Computed values

At the r2SCAN+rVV10 level, In31Bi29O (P1) shows an E_f of -0.05 eV atom⁻¹.